First-principles data

Crystal; Space group; System; Theory; Remark; Formation energy [eV]
hexagonal Ba4Rh2AuZn; P-6m2, hexagonal; neutral V_Zn defect, 32-atom cell, from the pure elements; DFT-PBEsol; -; 0.99
monoclinic Ga3Al3N5P; Pm, monoclinic; neutral V_N defect (site 4 of 5), 24-atom cell, from the pure elements; r2SCAN+rVV10; -; 3.59
IrAsTe; P213; neutral As vacancy, 48-atom cell, from the pure elements; DFT-PBEsol; -; 3.98
HfZrC2; P-3m1; neutral C vacancy (next to 6 Zr), 36-atom cell, from the pure elements; DFT-r2SCAN; -; 1.10
Sc2Ru3Ni; R-3m; neutral Ni-on-Ru antisite, 24-atom cell, from the pure elements; DFT-r2SCAN; -; -0.04
InSb2Te4; -; neutral Te_In defect in a sheet, 28-atom cell, from the pure elements; WC; doubtful: it includes the strain energy of another functional's geometry; 1.16
cubic ScPdZn4; F-43m, cubic; neutral H_i defect, 24-atom cell, from the pure elements; DFT-r2SCAN; -; 0.71
monoclinic Mg5Rh6Sn; C2/m, monoclinic; neutral C_i defect, 36-atom cell, from the pure elements; PET-MAD-S 1.6 (machine-learned potential); -; 2.04
trigonal Hf3Zr3PdSb2; P31m, trigonal; neutral Pd_Sb defect, 27-atom cell, from the pure elements; DFT-r2SCAN; -; 1.78
rhombohedral silver indium sulfide; R3m, rhombohedral; neutral Ag_i defect, 28-atom cell, from the pure elements; DFT-HSE06; doubtful: it includes the strain energy of another functional's geometry; 1.09
monoclinic ZrNbTe4; C2/m, monoclinic; neutral Te_Nb defect, 36-atom cell, from the pure elements; HSE06+D3(BJ); doubtful: it includes the strain energy of another functional's geometry; 1.61
rhombohedral RuCo2PtAl4; R-3m, rhombohedral; neutral V_Co defect, 32-atom cell, from the pure elements; mBEEF; doubtful: it includes the strain energy of another functional's geometry; 1.30
trigonal GaBP2; P3m1, trigonal; neutral P_Ga defect (site 1 of 2), 32-atom cell, from the pure elements; DFT-HSE06; doubtful: it includes the strain energy of another functional's geometry; 2.39
MgVRuCo; F-43m; neutral Ru-on-Mg antisite, 32-atom cell, from the pure elements; LAK; doubtful: it includes the strain energy of another functional's geometry; 0.21
monoclinic Mo4S3Se2Te3; Pm, monoclinic; neutral O_i defect, 24-atom cell, from the pure elements; DFT-HSE06; doubtful: it includes the strain energy of another functional's geometry; 0.89
hexagonal NaCaLuH6; P-6, hexagonal; neutral Na_Lu defect, 54-atom cell, from the pure elements; DFT-HSE06; doubtful: it includes the strain energy of another functional's geometry; 8.10